DFT results

1. monoclinic hafnium(IV) oxide, vacancy–Nb complex (Vac_O–Nb_Hf), O sublattice position coordinated by 4 Hf atoms, mean separation 2.20 Å, total spin magnetization 2 μB (charge state -1), 1 μB (charge state -2): DD-r²SCAN mass-weighted displacement ΔQ between the charge states (-1/-2) 2.43 amu^½ Å, largest displacement of an atom between the charge states (-1/-2) 0.16 Å